Computed values

optB88-vdW//rev-vdW-DF2 gives N$_2$H$_4$* + Cl* → NH$_2$NH* + HCl* on Mo(110) (remark: the same calculation in rev-vdW-DF2 missed its lab check; only an estimate, as no saddle converged) a barrier height from the separately adsorbed reactants of 2.07 eV. optB88-vdW//rev-vdW-DF2 gives CH$_3$NCH* + O* → CH$_3$NC* + OH* on Ru(0001) (remark: the same calculation in rev-vdW-DF2 missed its lab check) a barrier height from the separately adsorbed reactants of 1.95 eV.